crystal, system, method, remark, ⟨E⟩ − E_VBM of the lowest majority-spin Nb d conduction-band level [eV], "Ed,min − EV for the lowest majority-spin Nb d level in the conduction band [eV]", "lowest majority-spin Nb d CB resonance, upper edge above Ev [eV]", filling fraction of the lowest majority-spin Nb d level resonant with the conduction band [%], "Nb contribution to the lowest Nb d level in the conduction band, majority-spin channel [%]"
"Nb-substituted ZnO (P63mc, Zn-site dopant fraction 1.39%, dopant density 5.9×10²⁰ cm⁻³)", "periodic array of neutral dopants, undoped r2SCAN lattice, site symmetry m, no SOC", r²SCAN, "not checked against measurements; another form is close in energy, and other methods may prefer it", 1.89, 1.87, 1.90, 100, 73